CuFeAlO4 (P21, no. 4) by r2SCAN+U and HSE06 => static dielectric constant 11
ordered Mg0.5Cd0.5Se0.5S0.5 (P3m1, no. 156) by r2SCAN and r2SCAN+rVV10 => static dielectric constant 8
strontium stannate (R-3c, no. 167) by r2SCAN (remark: has imaginary modes) => static dielectric constant 21 [measured: SrSnO3 (perovskite, Pnma): static permittivity 18 (ceramic, 293 K, at 1 MHz)]
Al5Sb3Se3 (Pmm2) by r2SCAN and r2SCAN+rVV10 => static dielectric constant 10
tetragonal cesium azide by r2SCAN => static dielectric constant 6
CsPbPO4 (Pnma, no. 62) by r2SCAN => static dielectric constant 16
Ca4As2S (I-42d) by r2SCAN => static dielectric constant 19
calcium antimonide (P-3m1, no. 164) by r2SCAN and r2SCAN+rVV10 => static dielectric constant 15
copper iron tin sulfide (P-42m, no. 111) by r2SCAN+U and PBEsol+U => static dielectric constant 14
La2MoO6 (P21/c, no. 14) by r2SCAN => static dielectric constant 27
NiFeV4O12 (C2, no. 5) by r2SCAN+U and HSE06 => static dielectric constant 9
KW3Cl9 (P-31m, no. 162) by r2SCAN+U and PBEsol+U => static dielectric constant 6